Simulation summary

low-density non-crystalline InGaZnO4 (mass density 5.53 g/cm³), H atom (neighbours Ga at 1.74 Å (which has 4 O), Zn at 1.83 Å (3 O), Zn at 2.14 Å (4 O); nearest O at 2.58 and 2.63 Å) at interstitial H (charge -1; as H on metal; nearest metals Ga at 1.7 Å, Zn at 1.8 Å, Zn at 2.1 Å, Zn at 3.3 Å and Ga at 3.7 Å) by r²SCAN (remark: such values missed their lab check, which had only other elements; a learned potential made the glass; usually not the lowest form at this charge; includes a lasting rearrangement of the glass) => ²H C_Q 0.049 MHz, EFG asymmetry parameter η 0.39